Computed values

* SrCu₂Si [R3̄m]: r²SCAN resistivity at 300 K of a square wire 8 nm wide in r2SCAN 21.5 μΩ cm
* LaZrN₂ [R3̄m]: r²SCAN resistivity at 300 K of a square wire 8 nm wide in r2SCAN 36.5 μΩ cm